Calculations on a neutral Na vacancy in NaNbS6 (Cc) (32-atom cell) with r²SCAN yield a total magnetic moment per cell of 1 Bohr magnetons and a maximum spin magnetic moment on a single atom of 0.169 Bohr magnetons.

Calculations on Zr substituting for V (site 1 of 2) in SrNb2V2O11 (Cm) (1 in 4) with MGGAC yield a total magnetic moment per cell of 0.998 Bohr magnetons and a maximum spin magnetic moment on a single atom of 0.382 Bohr magnetons.

With r²SCAN, we obtain for a neutral K vacancy in K3B6O10Cl (R3m) (60-atom cell) (remark: doubtful) a total magnetic moment per cell of 0.037 Bohr magnetons and a maximum spin magnetic moment on a single atom of 0.171 Bohr magnetons.

With GGA-PBEsol, we obtain for Sc11Ti2Cu13O26 (P-1) (close pair) a total magnetic moment per cell of 2 Bohr magnetons and a maximum spin magnetic moment on a single atom of 0.609 Bohr magnetons.

Calculations on a Pt_Ir center in FeIr3 (Pm-3m) (8.33% Pt) with GGA-PBEsol (remark: doubtful) yield a total magnetic moment per cell of 11.9 Bohr magnetons and a maximum spin magnetic moment on a single atom of 2.658 Bohr magnetons.

Calculations on a neutral V_As center (site 1 of 4) in Ga3Al2PAs4 (P1) (30-atom cell) with DFT-LDA (remark: doubtful) yield a total magnetic moment per cell of 0.136 Bohr magnetons and a maximum spin magnetic moment on a single atom of 0.036 Bohr magnetons.

With r²SCAN, we obtain for a Na_Ca center in Sr2CaO3 (Fddd) (1 in 4) a total magnetic moment per cell of 0.998 Bohr magnetons and a maximum spin magnetic moment on a single atom of 0.111 Bohr magnetons.

With HISS, we obtain for a neutral F_i center in cesium hexafluoroiridate(IV) (Cs2IrF6) (Fm-3m) (36-atom cell) a total magnetic moment per cell of 5 Bohr magnetons and a maximum spin magnetic moment on a single atom of 0.913 Bohr magnetons.

Calculations on a neutral V_N center (next to 2 Al, 1 Ga and 1 In) in InGa3Al2N6 (P31m) (36-atom cell) with GGA-PBEsol (remark: doubtful: the cell isn't fully relaxed) yield a total magnetic moment per cell of 0.397 Bohr magnetons and a maximum spin magnetic moment on a single atom of 0.027 Bohr magnetons.

Calculations on K substituting for Sr in Sr3MoO6 (R-3) (1 in 12) with r²SCAN (remark: doubtful: the cell isn't fully relaxed) yield a total magnetic moment per cell of 1 Bohr magnetons and a maximum spin magnetic moment on a single atom of 0.511 Bohr magnetons.

Calculations on a Cr_Ca center (10-fold site) in Ca3SiO (Imma) (16.7% Cr) with Hartree-Fock (remark: doubtful: the cell isn't fully relaxed) yield a total magnetic moment per cell of 4 Bohr magnetons and a maximum spin magnetic moment on a single atom of 3.666 Bohr magnetons.

Calculations on Ge substituting for Mg in Mg2C (Fm-3m) (1 in 32) with r2SCAN+rVV10 (remark: doubtful: the moment doesn't fit the electron count, so bands are partly filled on this k-mesh) yield a total magnetic moment per cell of 0.963 Bohr magnetons and a maximum spin magnetic moment on a single atom of 0.010 Bohr magnetons.

With BEEF-vdW, we obtain for a Cd_Sn center in lanthanum stannate pyrochlore (1 in 8) a total magnetic moment per cell of 1.998 Bohr magnetons and a maximum spin magnetic moment on a single atom of 0.212 Bohr magnetons.

Calculations on a Cu_Ni center (site 1 of 3) in Fe3CoPtNi3 (Fmmm) (16.7% Cu) with r²SCAN (remark: doubtful) yield a total magnetic moment per cell of 25.17 Bohr magnetons.

Calculations on Nb substituting for Cd in chalcopyrite CdSiAs2 (I-42d) (1 in 10) with MS0 yield a total magnetic moment per cell of 1 Bohr magnetons and a maximum spin magnetic moment on a single atom of 0.658 Bohr magnetons.

Calculations on a neutral V_Ca center in portlandite (CaH2O2) (45-atom cell) with DFT-LDA yield a total magnetic moment per cell of 2 Bohr magnetons and a maximum spin magnetic moment on a single atom of 0.172 Bohr magnetons.

With r2SCAN+D3(BJ)-ATM, we obtain for a Mo_Si center in wurtz-stannite Cu2HgSiS4 (1 in 4) a total magnetic moment per cell of 2 Bohr magnetons and a maximum spin magnetic moment on a single atom of 1.199 Bohr magnetons.

With r²SCAN, we obtain for a Sc_Nb center in B-niobium pentoxide (1 in 8) a total magnetic moment per cell of 2 Bohr magnetons and a maximum spin magnetic moment on a single atom of 0.658 Bohr magnetons.

With GGA-PBEsol, we obtain for a neutral In vacancy (site 2 of 6) in In6Al2P5As3 (P1) (32-atom cell) (remark: doubtful) a total magnetic moment per cell of 0.402 Bohr magnetons and a maximum spin magnetic moment on a single atom of 0.073 Bohr magnetons.

Calculations on Te substituting for Ge in half-Heusler TiPtGe (F-43m) (12.5% Te) with TASK yield a total magnetic moment per cell of 2 Bohr magnetons and a maximum spin magnetic moment on a single atom of 0.302 Bohr magnetons.

With GGA-PBEsol, we obtain for a Co_Mn center in SrMnF5 (C2/c) (1 in 4) (remark: not the ground state; doubtful: the moment doesn't fit the electron count, so bands are partly filled on this k-mesh) a total magnetic moment per cell of 15.04 Bohr magnetons and a maximum spin magnetic moment on a single atom of 3.205 Bohr magnetons.

With GGA-PBEsol, we obtain for a Si_Ti center in inverse perovskite Ti3InN (1 in 24) (remark: doubtful: the moment doesn't fit the electron count, so bands are partly filled on this k-mesh) a total magnetic moment per cell of 2.996 Bohr magnetons and a maximum spin magnetic moment on a single atom of 0.104 Bohr magnetons.

Calculations on Pt substituting for Ag in AgC4N3 (Ima2) (1 in 6) with vdW-DF-cx yield a total magnetic moment per cell of 1 Bohr magnetons and a maximum spin magnetic moment on a single atom of 0.510 Bohr magnetons.

With r2SCAN+D4, we obtain for a neutral V_Cd center (site 3 of 3) in Cd3Zn4S4Se3 (R3m) (42-atom cell) (remark: doubtful: the moment doesn't fit the electron count, so bands are partly filled on this k-mesh) a total magnetic moment per cell of 0.750 Bohr magnetons and a maximum spin magnetic moment on a single atom of 0.125 Bohr magnetons.